First-principles data

Mn2RuPt9 (P4/mmm, tetragonal) was studied in r²SCAN, where its magnitude of the Mn spin magnetic moment with spin-orbit coupling equals 4.11 μ_B, its magnitude of the Ru spin magnetic moment with spin-orbit coupling equals 2.05 μ_B and its net spin magnetic moment including spin–orbit interaction equals 13.10 μB per formula unit. La4AgSe2S (P2/m, monoclinic) was studied in r2SCAN+rVV10, where its luminous transmittance of a 10 nm thick film equals 70 %, its spectral width of the indefinite-permittivity range equals 0.00 eV and its average interband ε₂ between 800 and 2500 nm equals 26. Sc3InO (Imma, orthorhombic) was studied in r²SCAN, where its magnitude of the O quadrupole coupling constant equals 0.885 MHz and its highest nuclear quadrupole resonance frequency of oxygen equals 0.253 MHz. CaSbO2Cl (Cmcm, orthorhombic) was studied in r²SCAN, where its zz component of the Cl electric-field-gradient tensor in its principal axis system equals -0.97 ×10²¹ V/m², its Cl-site field-gradient asymmetry parameter equals 0.46, its magnitude of the Cl quadrupole coupling constant equals 1.91 MHz and its highest nuclear quadrupole resonance frequency of chlorine equals 0.988 MHz. Within r²SCAN, MgAg2Au3 (Cmmm) (remark: metallic, and in good metals electrons carry most of the heat) is found to have a B/G of 4.08, a longitudinal sound velocity vL of 3.41 km s⁻¹, a transverse sound velocity of 1.47 km s⁻¹, an average elastic wave velocity vm of 1.66 km s⁻¹, a ΘD of 191 K and a minimum phonon thermal conductivity of 0.53 W/m·K. Within r²SCAN, Ca3PdSi3 (Cmcm, orthorhombic) is found to have an atomic volume of 21.4 Å3/atom. Within HSE, Pb2NiPaS5 (Cmc2_1, orthorhombic) is found to have a maximum absolute site-projected moment within Ni spheres of 0.92 μ_B. Within r²SCAN, SrCaTi2Ge2O10 (P2_1, monoclinic) is found to have an electron effective mass mn* (density of states) of 1.5 m0, an effective density of states in the conduction band at 300 K of 4.8e+19 cm^-3, an energy separation between the two lowest conduction bands of 0.12 eV, a hole eff. mass of 3.2 m0, a valence band DOS mass of 6.2 m0 and a valence band effective density of states Nv at 300 K of 3.9e+20 cm^-3.